Formula & System & Method & Remark & Internal electric field along the film normal (positive along the polarization) [MV/cm] \\
\hline
polar tetragonal (P4mm) PbZr$_{0.5}$Ti$_{0.5}$O$_3$(001) slab between the (001) faces of two short-circuited aluminum electrodes & 17 cation planes thick, ending in (Zr,Ti)O2, ordered alloy, fcc Al strained to fit the film, abrupt single-domain model & PBEsol on r2SCAN+rVV10 geometries & not checked against measurements; carriers spilled into the film in r2SCAN+rVV10, so barriers and fields reflect a pinned band edge, not the interface & 2.0 \\